First-principles data

Q: What does r2SCAN+rVV10 give for VTeF (space group Cmc21)?
A: The density is 5.87 g/cm³, the energy above competing phases is 153 meV/atom and the cohesive energy is 4.42 eV/atom.

Q: What does r²SCAN give for Na9Li4Fe3Zr3Ti5O27 (space group P3)?
A: The density is 3.97 g/cm³ and the cohesive energy is 5.52 eV/atom.

Q: What does r²SCAN give for Sc3O5 (space group P-1)?
A: The density is 3.83 g/cm³, the energy above competing phases is 119 meV/atom and the cohesive energy is 6.79 eV/atom.

Task: estimate the r2SCAN+U result for TcTiO4 (space group I-4m2, No. 119).
Answer: density 4.87 g/cm³ and energy above competing phases 92 meV/atom

Task: estimate the r²SCAN result for Sn6ZnTi (space group Pbcm, No. 57).
Answer: density 6.90 g/cm³, energy above competing phases 77 meV/atom, cohesive energy 3.24 eV/atom and states at Fermi level 0.26 per eV per atom

In experiments on TiSi2 (orthorhombic, Fddd), the density is 4 g/cm³.
Q: What does r²SCAN give for TiSi2 (space group I41/amd, No. 141) (nonmagnetic calculation)?
A: The density is 4.07 g/cm³, the cohesive energy is 5.22 eV/atom and the states at Fermi level is 0.277 per eV per atom.

Q: What does r2SCAN+rVV10 give for Ru2HfTe6 (space group Pmn21, No. 31)?
A: The density is 8.36 g/cm³, the energy above competing phases is 40 meV/atom, the cohesive energy is 4.46 eV/atom and the states at Fermi level is 0.12 per eV per atom.

Q: What does r²SCAN give for ordered Ta0.25Nb0.75N (space group P-6, No. 174)?
A: The density is 9.37 g/cm³, the energy above competing phases is -2 meV/atom, the cohesive energy is 7.15 eV/atom and the states at Fermi level is 0.11 per eV per atom.

Q: What does r²SCAN give for TiSrO (space group P2/c, No. 13)?
A: The density is 4.82 g/cm³, the energy above competing phases is 76 meV/atom, the cohesive energy is 5.03 eV/atom and the states at Fermi level is 0.29 per eV per atom.

Task: estimate the rev-vdW-DF2 result for TiLiSCl3 (space group P-3, No. 147).
Answer: density 2.63 g/cm³ and energy above competing phases 6 meV/atom

Measurements on Li3PO4 (β, Pmn21) find a density of 2.471 g/cm³ (powder, X-ray density, XRD Rietveld refinement).
Task: estimate the r²SCAN result for Li3PO4 (space group I-42m, No. 121).
Answer: density 2.51 g/cm³, energy above competing phases 19 meV/atom and cohesive energy 5.00 eV/atom

Task: estimate the r²SCAN result for ZnCa2O3 (space group Cmc21, No. 36).
Answer: density 3.65 g/cm³, energy above competing phases 99 meV/atom and cohesive energy 4.94 eV/atom

In experiments on HgTe (F-43m), the cohesive energy is 1.6 eV per atom (298 K). In experiments on HgTe (zincblende, F-43m), the density is 8.1 g/cm³ (300 K).
Q: What does r2SCAN+rVV10 give for HgTe (space group P42/mnm, No. 136)?
A: The density is 7.43 g/cm³, the energy above competing phases is 57 meV/atom, the cohesive energy is 1.73 eV/atom and the states at Fermi level is 0.00 per eV per atom.

Task: estimate the r2SCAN+U result for Ni3Mg3CuLiO8 (space group C2/m, No. 12).
Answer: density 5.18 g/cm³, energy above competing phases 40 meV/atom and states at Fermi level 0.16 per eV per atom

Task: estimate the r²SCAN result for AlFeSi (space group P4mm, No. 99).
Answer: density 4.51 g/cm³, energy above competing phases 103 meV/atom, cohesive energy 4.48 eV/atom and states at Fermi level 0.35 per eV per atom

Task: estimate the r²SCAN result for Li3O (space group P-3m1, No. 164).
Answer: density 1.34 g/cm³, energy above competing phases 13 meV/atom, cohesive energy 3.37 eV/atom and states at Fermi level 0.12 per eV per atom